r2SCAN+rVV10 predicts that K3Na3Bi7Te14 in Pm has a formation energy of -0.6 eV per atom.

r2SCAN+rVV10 predicts that Sr3PbSe4 in I-43m has a formation energy of -1.9 eV per atom.

r2SCAN+rVV10 predicts that K4SnSe4 in P-43n has a formation energy of -1.2 eV per atom.

r2SCAN predicts that Al3BC3 in P-3c1 has a formation energy of -0.2 eV per atom.

r2SCAN gives Nd2ThPt2 in C2/m a formation energy of -1.0 eV per atom.

HSE06+D3 predicts that Cd3(OH)2Cl4 in R-3m has a formation energy of -1.2 eV per atom.

r2SCAN+rVV10 predicts that wurtzite-derived Zn2SbN3 has a formation energy of 0.0 eV per atom.

r2SCAN gives Pd7RhS8 in P-4 a formation energy of -0.4 eV per atom.

r2SCAN+U+rVV10 gives CsMoTcO7 in Pnnm a formation energy of -1.9 eV per atom.

r2SCAN+rVV10 gives Ta2MoO8 in Cmcm a formation energy of -2.6 eV per atom.

r2SCAN predicts that LaTiGe3 in P63/mmc has a formation energy of -0.8 eV per atom.

PBEsol gives SrYRh2 in Pmmn a formation energy of -0.4 eV per atom.

r2SCAN predicts that Hf3Zr3Mo4N6S8Br3F3 in P3 has a formation energy of -1.8 eV per atom.

r2SCAN+rVV10 gives PbLu2S4 in Pnma a formation energy of -1.9 eV per atom.

r2SCAN+rVV10 predicts that SnIrTe in P21/c has a formation energy of -0.4 eV per atom.

r2SCAN predicts that Zn2Ga7As9 in Imm2 has a formation energy of -0.4 eV per atom.

r2SCAN+rVV10 gives SnGe2S5 in I41md a formation energy of -0.4 eV per atom.

r2SCAN+rVV10 predicts that Rb3Au in Cmcm has a formation energy of -0.1 eV per atom.

r2SCAN gives Ru3B in P-31m a formation energy of 0.1 eV per atom.

r2SCAN gives Ni48Si16C in Fm-3m (treated as non-magnetic) a formation energy of -0.4 eV per atom.

HSE06 gives PbCuO2 in Imma a formation energy of -0.8 eV per atom.

r2SCAN predicts that ThNi2Ge2 in I4/mmm has a formation energy of -0.7 eV per atom.

r2SCAN+rVV10 predicts that AlCr2N3 in P-3m1 has a formation energy of -1.1 eV per atom.

r2SCAN+rVV10 predicts that Zn2BeS3 in Cmc21 has a formation energy of -1.1 eV per atom.

r2SCAN gives MgMoO4 in P-1 a formation energy of -2.5 eV per atom. When MgMoO4 (C2/m) is measured, the formation enthalpy is -329.9 kcal/mol (298 K).

r2SCAN predicts that Pt2W3O12 in Cmm2 has a formation energy of -1.6 eV per atom.

r2SCAN+rVV10 gives TaN2H in R3m a formation energy of -0.9 eV per atom.

r2SCAN gives Mg2AuO2Cl in R-3m a formation energy of -2.0 eV per atom.

r2SCAN predicts that CoAu2Ge2 in P-3m1 has a formation energy of 0.2 eV per atom.

r2SCAN+rVV10 gives Cu2TiCl6 in P-1 a formation energy of -1.3 eV per atom.

r2SCAN gives ZnGe2P2 in I41/amd a formation energy of -0.2 eV per atom.

r2SCAN predicts that GaZr4P2Se4 in P2/m has a formation energy of -1.4 eV per atom.